DFT results

Al2SnTe in I-42d; MS2 (remark: doubtful: it includes the strain energy of another functional's geometry); enthalpy of formation -0.15 eV per atom
2H-MoSSe, two-dimensional crystal, 1L; DFT (LDA) (remark: doubtful: it includes the strain energy of another functional's geometry); enthalpy of formation -0.86 eV per atom
Cd<sub>2</sub>KCsP<sub>2</sub> in P-3m1; DFT-PBEsol; enthalpy of formation -0.33 eV per atom
Al<sub>4</sub>GaP<sub>2</sub>As<sub>3</sub> in I-4m2; GAM (remark: doubtful: it includes the strain energy of another functional's geometry); enthalpy of formation 0.03 eV per atom